GaAuMg [P6̄2m, hexagonal], temperature: 800 / PET-MAD, by classical dynamics at 300 K / linear thermal expansivity at room temperature by molecular dynamics using a universal machine-learned force field 21.5 ×10⁻⁶ K⁻¹
Nb₂Ti₃B₆ [Cmmm, orthorhombic], temperature: 1600 / PET-MAD, by classical dynamics at 300 K / linear thermal expansivity at room temperature by molecular dynamics using a universal machine-learned force field 7.4 ×10⁻⁶ K⁻¹
La₆As₅Se [C2/m, monoclinic], temperature: 1800 / PET-MAD, by classical dynamics at 300 K / linear thermal expansivity at room temperature by molecular dynamics using a universal machine-learned force field 13.5 ×10⁻⁶ K⁻¹
Ir₃Si₂ [P3̄m1, trigonal], temperature: 1600 / PET-MAD, by classical dynamics at 300 K / linear thermal expansivity at room temperature by molecular dynamics using a universal machine-learned force field 8.7 ×10⁻⁶ K⁻¹